amorphous In-Zn-O with In:Zn = 2:1, In atom (bonded to 6 O at 2.11 to 2.43 Å), defect-free, melt-quenched sample 4; r²SCAN with semicore states (remark: such values missed their lab check, which had only other elements; a learned potential made the glass); ¹¹⁵In nuclear quadrupole coupling constant (C_Q): 219 MHz
a-InGaZnO (In:Ga:Zn = 2:1:3), In atom (bonded to 5 O; to 6 O without the defect; 2.57 Å from the defect) at an O vacancy holding two H (charge 0; as two H on metals; the missing O was bonded to 3 In and 1 Zn; nearest metals In at 2.0 Å, In at 2.1 Å, Zn at 2.5 Å, In at 2.6 Å and Zn at 3.2 Å); LAK on r²SCAN geometries (remark: such values missed their lab check, which had only other elements; a learned potential made the glass); ¹¹⁵In nuclear quadrupole coupling constant (C_Q): -254 MHz
amorphous In-Zn-O with In:Zn = 5:1, In atom (bonded to 5 O; to 4 O without the defect; 2.65 Å from the defect) at interstitial H (charge +1; as a hydroxyl; nearest metals Zn at 2.4 Å, In at 2.7 Å, In at 2.8 Å, In at 3.0 Å and In at 3.5 Å); LAK on r²SCAN geometries (remark: such values missed their lab check, which had only other elements; a learned potential made the glass); ¹¹⁵In nuclear quadrupole coupling constant (C_Q): -215 MHz
a-InGaZnO (In:Ga:Zn = 10:1:1), In atom (bonded to 5 O; 3.66 Å from the defect) at interstitial H (charge +1; as a hydroxyl; nearest metals In at 2.6 Å, Ga at 2.7 Å, In at 2.7 Å, In at 3.3 Å and In at 3.4 Å); LAK on r²SCAN geometries (remark: such values missed their lab check, which had only other elements; a learned potential made the glass; includes a lasting rearrangement of the glass); ¹¹⁵In nuclear quadrupole coupling constant (C_Q): -135 MHz
a-InGaZnO (In:Ga:Zn = 3:1:1), In atom (bonded to 6 O; 3.24 Å from the defect) at an O vacancy holding one H (charge -1; as H on metal; the missing O was bonded to 2 In and 2 Zn; nearest metals Zn at 1.7 Å, In at 1.9 Å, Zn at 2.2 Å, In at 2.4 Å and Zn at 3.3 Å); HSE06 on r²SCAN geometries (remark: such values missed their lab check, which had only other elements; a learned potential made the glass; it may ionize in a larger cell; metals trap two of the electrons, and in HSE06 such forms are almost never as stable as charge +1; the sign means little, as η is near 1); ¹¹⁵In nuclear quadrupole coupling constant (C_Q): -199 MHz
amorphous In-Ga-O with In:Ga = 1:2, In atom (bonded to 6 O; to 5 O without the defect; 3.56 Å from the defect) at interstitial H (charge -1; as a hydroxyl; nearest metals Ga at 2.3 Å, In at 2.5 Å, In at 2.5 Å, In at 2.8 Å and Ga at 3.1 Å); r2SCAN (remark: such values missed their lab check, which had only other elements; a learned potential made the glass; metals trap two of the electrons, and in HSE06 such forms are almost never as stable as charge +1; includes a lasting rearrangement of the glass); ¹¹⁵In nuclear quadrupole coupling constant (C_Q): 103 MHz; electric field gradient asymmetry parameter: 0.53
a-InGaZnO (In:Ga:Zn = 3:2:1), In atom (bonded to 5 O; 3.02 Å from the defect) at interstitial H (charge +1; as a hydroxyl; nearest metals Ga at 2.2 Å, Ga at 2.4 Å, Zn at 2.5 Å, In at 3.0 Å and In at 3.0 Å); LAK on r²SCAN geometries (remark: such values missed their lab check, which had only other elements; a learned potential made the glass); ¹¹⁵In nuclear quadrupole coupling constant (C_Q): 237 MHz
amorphous In-Ga-O with In:Ga = 2:1, In atom (bonded to 6 O; 3.63 Å from the defect) at interstitial H (charge +1; as a hydroxyl; nearest metals In at 2.5 Å, In at 2.6 Å, Ga at 2.6 Å, In at 3.0 Å and In at 3.3 Å); r2SCAN (remark: such values missed their lab check, which had only other elements; a learned potential made the glass); ¹¹⁵In nuclear quadrupole coupling constant (C_Q): -194 MHz; electric field gradient asymmetry parameter: 0.26
In₂O₃ in the amorphous state, In atom (bonded to 5 O; to 6 O without the defect; 2.83 Å from the defect) at interstitial H (charge -1; as H on metal; nearest metals In at 2.0 Å, In at 2.1 Å, In at 2.4 Å, In at 2.8 Å and In at 3.3 Å); HSE06 on r²SCAN geometries (remark: such values missed their lab check, which had only other elements; a learned potential made the glass; usually not the lowest form at this charge); ¹¹⁵In nuclear quadrupole coupling constant (C_Q): 238 MHz
a-InGaZnO (In:Ga:Zn = 3:1:2), In atom (bonded to 4 O and 1 H; to 5 O without the defect; 2.16 Å from the defect) at an O vacancy holding one H (charge -1; as H on metal; the missing O was bonded to 3 In; nearest metals In at 1.9 Å, In at 2.2 Å, In at 2.2 Å, Zn at 3.5 Å and Zn at 3.5 Å); LAK on r²SCAN geometries (remark: such values missed their lab check, which had only other elements; a learned potential made the glass; it may ionize in a larger cell; metals trap two of the electrons, and in HSE06 such forms are almost never as stable as charge +1; includes a lasting rearrangement of the glass; the sign means little, as η is near 1); ¹¹⁵In nuclear quadrupole coupling constant (C_Q): -146 MHz
amorphous In-Ga-O with In:Ga = 3:1, In atom (bonded to 5 O; to 6 O without the defect; 2.57 Å from the defect) at an O vacancy holding one H (charge +1; as H on metal; the missing O was bonded to 4 In; nearest metals In at 2.0 Å, In at 2.2 Å, In at 2.4 Å, In at 2.6 Å and In at 3.3 Å); LAK on r²SCAN geometries (remark: such values missed their lab check, which had only other elements; a learned potential made the glass); ¹¹⁵In nuclear quadrupole coupling constant (C_Q): -161 MHz
amorphous In-Ga-O with In:Ga = 1:1, In atom (bonded to 5 O and 1 H; to 5 O without the defect; 1.91 Å from the defect) at interstitial H (charge -1; as H on metal; nearest metals Ga at 1.7 Å, In at 1.9 Å, Ga at 2.9 Å, Ga at 3.0 Å and In at 3.5 Å); r2SCAN (remark: such values missed their lab check, which had only other elements; a learned potential made the glass; usually not the lowest form at this charge); ¹¹⁵In nuclear quadrupole coupling constant (C_Q): -63 MHz; electric field gradient asymmetry parameter: 0.69